hydrolytic cleavage of the silicon–oxygen bond of the SiO2 model compound Si(OH)3-OSi(OH)F2 by H3O⁺ in aqueous acid, 3 additional explicit water molecules, 1 M etchant, associative mechanism
functional: ωB97M-V/SMD//B3LYP-D4
remark: this method missed its lab check; probably too high, as the hydronium must stay beside the bond
Gibbs free energy of association of the separated reactants into the reactant complex at 25 °C: 25.1 kJ/mol
ΔG for forming the first intermediate, an adduct, from the separate reactants at 25 °C: 66.1 kJ/mol
second-intermediate free energy referenced to the free reactants (adduct, 25 °C): 85.8 kJ/mol
ΔG of the product complex vs. separated reactants (25 °C): 44.2 kJ/mol

reaction Si(OSiH3)3-OH + HF + CH3COOH (aq, Si-O cleavage, SiO2 cluster model), microsolvated by 3 additional H2O, c(preassociated etchant) = 1 mol/L, associative path
functional: ωB97M-V/C-PCM//B3LYP-D4
remark: this method missed its lab check
Gibbs free energy of association of the separated reactants into the reactant complex at 25 °C: 32.6 kJ/mol
G_rel of the Si–F bond-forming, H-transfer transition state TS1 (25 °C, zero at separated reactants): 62.5 kJ/mol
ΔG for forming the first intermediate, an adduct, from the separate reactants at 25 °C: 51.2 kJ/mol
second-intermediate free energy referenced to the free reactants (adduct, 25 °C): 33.1 kJ/mol
free energy of the third transition state (Si-O bond breaking) with respect to the isolated reactants at 25 °C: 37.7 kJ/mol
ΔG of the product complex vs. separated reactants (25 °C): 11.4 kJ/mol

aqueous cleavage of the Si-H bond of Si(OSiH3)3-H (a cluster model of silicon's native oxide) by HF with acetic acid, microsolvated by 3 additional H2O, c(preassociated etchant) = 1 mol/L, associative path
functional: LC-ωPBE-D3(BJ)/SMD//B3LYP-D4
remark: this method missed its lab check
Gibbs free energy of association of the separated reactants into the reactant complex at 25 °C: 32.2 kJ/mol
G_rel of the 1st TS (forming Si–F bond, 25 °C, zero at separated reactants): 63.6 kJ/mol
free energy of the adduct intermediate relative to the isolated reactants at 25 °C: 49.8 kJ/mol
ΔG‡ of TS2 (Si–H scission with H transfer, 25 °C) measured from the separated reactants: 82.7 kJ/mol
ΔG of the product complex vs. separated reactants (25 °C): -65.3 kJ/mol

HF2⁻-induced Si-Si cleavage in water of the SiH2-SiH2 linkage in the cyclic a-Si model cluster SiH2(SiH2)4, 3 additional explicit water molecules, 1 M etchant, associative mechanism
functional: ωB97M-V/SMD//B3LYP-D4
remark: this method missed its lab check
Gibbs free energy of association of the separated reactants into the reactant complex at 25 °C: 28.2 kJ/mol
Gibbs free energy of the first transition state (Si-F bond formation and 2 H transfers) relative to the separated reactants at 25 °C: 66.1 kJ/mol
ΔG for forming the first intermediate, an adduct, from the separate reactants at 25 °C: 52.8 kJ/mol
relative free energy of the bond-cleaved second intermediate bearing a new group on its center (25 °C, sum of isolated reactants set to zero): 77.7 kJ/mol
ΔG of the product complex vs. separated reactants (25 °C): -73.1 kJ/mol

the aqueous cleavage of the Si-C bond of SiF3-CH2SiH3 (a cluster model of SiC or SiCO) by HF2⁻, 3 further explicit waters, etchant at 1 mol/L, associative path
functional: ωB97M-V/C-PCM//B3LYP-D4
remark: this method missed its lab check
Gibbs free energy of association of the separated reactants into the reactant complex at 25 °C: 31.1 kJ/mol
G_rel of the 1st TS (forming Si–F bond, 25 °C, zero at separated reactants): 34.0 kJ/mol
ΔG for forming the first intermediate, an adduct, from the separate reactants at 25 °C: 4.7 kJ/mol
Gibbs free energy ΔG at 25 °C of the second transition state, in which the Si–F bond forms and hydrogen is transferred, referenced to infinitely separated reactants: 30.3 kJ/mol
second-intermediate free energy referenced to the free reactants (adduct, 25 °C): 30.3 kJ/mol
Gibbs energy of the third transition state relative to the separated reactants (Si-C breaks and 3 H transfers, 25 °C): 112.0 kJ/mol

the aqueous oxidation of the Si-H bond of Si(GeH3)(SiH3)2-H (a cluster model of SiGe) by HO2⁻, 3 further explicit waters, etchant at 1 mol/L, multistep oxidation
functional: ωB97M-V/C-PCM//B3LYP-D4
remark: this method missed its lab check
Gibbs free energy of association of the separated reactants into the reactant complex at 25 °C: 27.3 kJ/mol
G_rel of the 1st TS (forming Si–O bond, 25 °C, zero at separated reactants): 27.8 kJ/mol
free energy of the adduct intermediate relative to the isolated reactants at 25 °C: 3.7 kJ/mol
ΔG of the product complex vs. separated reactants (25 °C): -409.9 kJ/mol

the aqueous cleavage of the Si-H bond of Si(SiH3)3-H (a cluster model of silicon) by F⁻, 3 further explicit waters, etchant at 1 mol/L, direct path with no adduct
functional: r2SCAN-D4/SMD//B3LYP-D4
remark: this method missed its lab check
Gibbs free energy of association of the separated reactants into the reactant complex at 25 °C: 32.6 kJ/mol
ΔG‡ vs. separated reactants (Si–F formation, Si–H cleavage, H transfer, 25 °C): 122.6 kJ/mol
ΔG of the product complex vs. separated reactants (25 °C): 9.2 kJ/mol

hydrolysis of GeH2(SiH3)–SiH3 (a cluster mimicking SiGe) at the Ge–Si bond promoted by NH3(aq), direct reaction in 1 M etchant without forming an adduct, 3 extra explicit solvent waters
functional: r2SCAN-D4/SMD//B3LYP-D4
remark: this method missed its lab check
Gibbs free energy of association of the separated reactants into the reactant complex at 25 °C: 28.0 kJ/mol
relative Gibbs energy ΔG of the intermediate (bond cleaved, incoming group bound to the central atom, 25 °C, separated reactants as zero): 136.7 kJ/mol
Gibbs free energy of the second transition state (H transfer) relative to the separated reactants at 25 °C: 134.1 kJ/mol
ΔG of the product complex vs. separated reactants (25 °C): 38.5 kJ/mol